Calculated properties

## Ca2MnSbO6 [P21/m], Pt substituting for Mn, 1 in 4
HSE06 hybrid DFT results
remark: not the ground state
calculated gap between the highest occupied and lowest unoccupied levels: 0.000 eV
net spin magnetic moment per cell: 13 μB
largest single-site spin moment (m_max): 3.847 μB

## Ca2AlGeAs [P-1]
optB86b-vdW results
calculated gap between the highest occupied and lowest unoccupied levels: 0.037 eV

## Ca2MnSe3 [Cmcm], substitutional Ga on the Mn site (Ga_Mn), substitution level 1/6
r2SCAN0 results
calculated gap between the highest occupied and lowest unoccupied levels: 1.758 eV
net spin magnetic moment per cell: 24 μB
largest single-site spin moment (m_max): 4.451 μB

## SnSi6 [C2/m], neutral Sn-site vacancy (V_Sn), 42-atom supercell
DFT-LDA results
calculated gap between the highest occupied and lowest unoccupied levels: 0.000 eV

## Cs2PSe5 [P-1], substitutional Te on the P site (Te_P), substitution level 1/4
DD-PBE0 results
calculated gap between the highest occupied and lowest unoccupied levels: 1.350 eV
net spin magnetic moment per cell: 1 μB
largest single-site spin moment (m_max): 0.286 μB

## CaAgBi [Cmc21], neutral Ca vacancy, 24-atom cell
DFT (PBEsol) results
calculated gap between the highest occupied and lowest unoccupied levels: 0.000 eV

## InAl3As3Sb [C2], neutral As-site vacancy (V_As) (next to 2 Al and 2 In), 48-atom supercell
optB88-vdW results
calculated gap between the highest occupied and lowest unoccupied levels: 0.000 eV

## In2GaBAs4 [Pm], substitutional Te on the As site (Te_As) (site 7 of 8), substitution level 1/16
HSE06 hybrid DFT results
calculated gap between the highest occupied and lowest unoccupied levels: 0.000 eV